Simulation summary

TaWMo₂S₈ (Pm), neutral antisite tungsten on the molybdenum sublattice (site 2 of 2), 24-atom simulation cell, with respect to the elemental phases by rVV10 -> formation energy E_f 0.2 eV
AgI (P6₃mc), neutral iodine-site vacancy (site 2 of 2), 32-atom host supercell, I-rich regime by HSE06+D3(BJ) (remark: doubtful: it includes the strain energy of another functional's geometry) -> formation energy E_f 3.5 eV
Si₅C₃ (I4̄2m), neutral carbon-site vacancy (site 2 of 2), 40-atom host supercell, C-rich regime by r2SCAN+D3(BJ) -> formation energy E_f 0.0 eV
Hf4NbN4 (I4/m), neutral Hf-on-Nb antisite, 36-atom cell, from the pure elements by HSE06 (remark: doubtful: it includes the strain energy of another functional's geometry) -> formation energy E_f -0.3 eV
RuRh2Ga3 (P-3m1), neutral Rh vacancy (site 3 of 3), 36-atom cell, from the pure elements by rev-vdW-DF2 (remark: doubtful: it includes the strain energy of another functional's geometry) -> formation energy E_f 1.6 eV
CaYAgIn (F4̄3m), neutral antisite yttrium on the calcium sublattice, 32-atom simulation cell, with respect to the elemental phases by r2SCAN -> formation energy E_f -0.3 eV
ordered GeS₀.₂₅Se₀.₇₅ (P2₁/m), neutral antisite sulfur on the selenium sublattice (site 2 of 3), 32-atom simulation cell, with respect to the elemental phases by r2SCAN+rVV10 -> formation energy E_f -0.2 eV
Ba₃LaAg₄ (P4/mmm), neutral antisite barium on the lanthanum sublattice, 32-atom simulation cell, with respect to the elemental phases by r2SCAN+rVV10 -> formation energy E_f 0.2 eV
Hf₃C₂Si (P6₃/mmc), neutral silicon-site vacancy, 36-atom simulation cell, with respect to the elemental phases by r2SCAN -> formation energy E_f 2.1 eV
Cu₄In₃Sn (Pmm2), neutral copper-site vacancy (next to 2 Cu, 3 In and 4 Sn), 32-atom simulation cell, with respect to the elemental phases by SevenNet-0 (machine-learned potential) -> formation energy E_f 0.1 eV
Hf₃Rh₂Al₃ (P6̄2m), neutral antisite rhodium on the hafnium sublattice, 24-atom simulation cell, with respect to the elemental phases by rMS-RPBEl (remark: doubtful: it includes the strain energy of another functional's geometry) -> formation energy E_f 0.6 eV
La₃VAlS₇ (P6₃), neutral lanthanum-site vacancy, 24-atom simulation cell, with respect to the elemental phases by r2SCAN+rVV10 (remark: not the ground state; doubtful: it includes the strain energy of another functional's geometry) -> formation energy E_f 7.5 eV
Cd₄SnS₅ (I4/mmm), neutral cadmium-site vacancy (site 2 of 2), 50-atom simulation cell, with respect to the elemental phases by r2SCAN+D3(BJ)-ATM -> formation energy E_f 1.1 eV
Hf₃Sn₂S₂Se₈ (P3̄m1), neutral selenium-site vacancy (site 3 of 4), 45-atom simulation cell, with respect to the elemental phases by rVV10 (remark: doubtful) -> formation energy E_f 3.4 eV
Ba4SrAu2O8 (I4/mmm), neutral H interstitial, 60-atom cell, from the pure elements by r2SCAN+D3(BJ)+SOC (remark: doubtful: it includes the strain energy of another functional's geometry) -> formation energy E_f 1.6 eV
TaSn₄Se₁₀ (P3̄m1), neutral selenium-site vacancy (site 4 of 5), 45-atom simulation cell, with respect to the elemental phases by r2SCAN+D3(BJ) (remark: doubtful: the cells may differ in a second way, such as a distortion that only some of them made, so their differences needn't come from the stated change) -> formation energy E_f 1.3 eV
Mg8ScPt6 (R-3), neutral Mg vacancy (11-fold site), 30-atom cell, from the pure elements by PBEsol -> formation energy E_f 2.2 eV
Au₈Ag₃Ga₂ (Cmmm), neutral silver-site vacancy (12-fold site), 26-atom simulation cell, with respect to the elemental phases by HSE06 (remark: doubtful: it includes the strain energy of another functional's geometry) -> formation energy E_f 0.6 eV
AgZn₄ (I4/mmm), neutral zinc-site vacancy (next to 12 Zn), 25-atom host supercell, Ag-rich regime by SevenNet-l3i5 (machine-learned potential) -> formation energy E_f 0.2 eV
PbHfO₃ (R3m), neutral lead-site vacancy, 35-atom simulation cell, with respect to the elemental phases by HSE06 (remark: doubtful: it includes the strain energy of another functional's geometry) -> formation energy E_f 5.8 eV
MnFe14Ga (Cmmm), neutral Fe vacancy (site 6 of 6), 32-atom cell, from the pure elements by PBEsol -> formation energy E_f 2.1 eV
SrIr₂Zn (R3̄m), neutral native strontium interstitial, 32-atom simulation cell, with respect to the elemental phases by PET-MAD-S 1.6 (machine-learned potential) -> formation energy E_f 0.2 eV
La6In2NO (Fm-3m), neutral C interstitial, 40-atom cell, from the pure elements by PBEsol -> formation energy E_f 1.1 eV
Mg₂ScTi₃S₈ (R3̄m), neutral antisite scandium on the titanium sublattice, 28-atom simulation cell, with respect to the elemental phases by N12 (remark: doubtful: it includes the strain energy of another functional's geometry) -> formation energy E_f -1.5 eV